Calculated properties

| formula | symmetry | system | functional | remark | result |
|---|---|---|---|---|---|
| Os | P6$_3$/mmc | F interstitial, most stable site, F next to 4 Os, F taken from HF with release of H2 | r2SCAN+rVV10 on rescaled r2SCAN geometries | not checked against measurements | E$_{sol}$ (no ZPE) 7.74 eV; solution energy E$_{sol}$ with r²SCAN ZPE 7.73 eV |
| IrSi | Pnma | interstitial W | PBEsol on r2SCAN geometries | not checked against measurements | solution energy of W relative to bulk W 3.62 eV |
| Ni$_2$Si | Pnma | Ru incorporated on the Si sublattice | RPBE on r2SCAN geometries | not checked against measurements | Ru impurity formation energy, referenced to bulk Ru and bulk Si 2.87 eV |
| CHf | Fm$\bar{3}$m | Na interstitial | optB86b-vdW on r2SCAN geometries | not checked against measurements | solution energy of Na relative to bulk Na 8.78 eV |
| an extra In atom in amorphous Ta3N5 | - | charge +3, Fermi level at mid-gap, mean over cells' lowest sites | DD-PBE0 on r2SCAN geometries | not checked against measurements; a learned potential made the glass | solution energy relative to an isolated In atom -3.48 eV |
| AlNi | Pm$\bar{3}$m | Ca incorporated on the Ni sublattice, rich limits set by the pure elements or spontaneous vacancies, ignoring other compounds | optB86b-vdW on r2SCAN geometries | not checked against measurements; may not be converged with the cell's size | solution energy of Ca under Ni-rich conditions, relative to bulk Ca 3.74 eV; solution energy of Ca under Al-rich conditions, relative to bulk Ca 2.67 eV |
| Al interstitial in a-GeSe | - | charge +2, Fermi level at mid-gap, mean over cells' lowest sites | r2SCAN+rVV10 on r2SCAN geometries | not checked against measurements; a learned potential made the glass; charge or spin leaves the guest in some cells | solution energy relative to bulk Al -0.58 eV; solution energy relative to an isolated Al atom -4.32 eV |
| IrO$_2$ | P4$_2$/mnm | I trapped at a vacancy of O, I next to 4 Ir and 6 O, including the vacancy's formation, I taken from I2 gas, removed O referred to the pure element | DFT (r2SCAN) | not checked against measurements | E$_{sol}$ (no ZPE) 7.48 eV; ZPE-corrected solution energy 7.51 eV |
| extra scandium atom in porous organosilicate glass (SiCOH) with a 2:3 methyl-to-Si ratio | - | charge +1, Fermi level at mid-gap, mean over cells' lowest sites | HSE06 on r2SCAN geometries | not checked against measurements; the glass is a bond-switching model | solution energy relative to an isolated Sc atom -4.40 eV |
| Si$_3$Ti$_5$ | P6$_3$/mcm | Br trapped at a vacancy of Si, Br next to 9 Ti and 2 Si, including the vacancy's formation, Br taken from HBr with release of H2, removed Si referred to the pure element | PBEsol on rescaled r2SCAN geometries | not checked against measurements | E$_{sol}$ (no ZPE) 2.14 eV; solution energy E$_{sol}$ with r²SCAN ZPE 2.14 eV |
| a-Y$_2$O$_3$ | - | one He atom, at one cell's lowest site, centred 1.78 Å from the nearest atom of the undisturbed glass, closest contact He to O 2.42 Å | r2SCAN+rVV10 | not checked against measurements; a learned potential made the glass; bonds of the glass change; counted from a lower form of the glass | ΔE$_{sol}$ (free gas → dissolved state, negative if exothermic) 0.24 eV; ZPE term in the dissolution energy 0.05 eV |
| Ta4N3 | I4/mmm | Os on N's site, vacancy-ordered rock-salt structure, the lowest of the inequivalent sites | optB86b-vdW on r2SCAN geometries | not checked against measurements | dissolution energy of Os with bulk Os and N$_2$ as reference states 8.68 eV |
| Co interstitial in a-La$_2$Hf$_2$O$_7$ | - | charge -1, Fermi level at mid-gap, mean over cells' lowest sites | PBEsol on r2SCAN geometries | not checked against measurements; a learned potential made the glass | solution energy relative to bulk Co 3.10 eV; solution energy relative to an isolated Co atom -2.72 eV |
| Ni3Si | Pm-3m | Os on Si's site, rich limits set by the pure elements or spontaneous vacancies, ignoring other compounds | optB86b-vdW on r2SCAN geometries | not checked against measurements | solution energy of Os under Ni-rich conditions, relative to bulk Os 1.25 eV; solution energy of Os under Si-rich conditions, relative to bulk Os 3.06 eV |
| Na interstitial in a-Ti$_{38}$B$_{25}$N$_{37}$ | - | relaxed from the largest voids, mean over sites | DFT (r2SCAN) | not checked against measurements; a learned potential made the glass | solution energy relative to bulk Na 0.45 eV |
| Fe interstitial in a-Si$_3$N$_4$ | - | charge +2, Fermi level at mid-gap, mean over cells' lowest sites | DFT (r2SCAN) | not checked against measurements; a learned potential made the glass; the guest binds to a flaw of the glass in some cells | solution energy relative to bulk Fe 2.06 eV; solution energy relative to an isolated Fe atom -2.57 eV |